(010) OS2Yb2 surface (#14), 6.7 Å film / r2SCAN meta-GGA (remark: 4f levels left out) / ionization potential (IP): 6.19 eV
Ba2CoCu2O2S2 (#139), neutral He interstitial, 36-atom cell / r2SCAN meta-GGA / maximum host-atom displacement Δr_max: 0.435 Å
(110) AlGa4La surface (#63), 4.3 Å film / DFT (PBEsol) / surface energy: 0.89 J m-2
B5CGa6Nb12 (#162) / optB88-vdW (remark: doubtful: it includes the strain energy of another functional's geometry) / ΔEf: -0.50 eV atom⁻¹
Ba5Ag2Sn (Fmmm), Zn substituting for Ag, 1 in 8 / r2SCAN meta-GGA / lattice constant a: 12.80 Å / b: 12.78 Å / unit-cell edge length c: 16.10 Å / mean distance between the dopant and the closest atom: 2.712 Å / change in cell volume per atom: 0.057 %
Ru5Co7 (P3m1), Mn substituting for Co (site 1 of 7), 14.3% Mn / PBEsol+DMFT / largest paramagnetic-state d-shell local moment at long times: 2.625 μ_B / maximum short-time (τ = 0) d-shell moment: 3.131 μ_B
Ir3Mo2Rh3 (#187), Fe at the Ir position, 1 in 9 / DFT-LDA (remark: doubtful: it includes the strain energy of another functional's geometry) / substitutional energy: 0.50 eV
Cr3WB4 (Pc) / DFT (PBEsol) / ΔEf: -0.53 eV atom⁻¹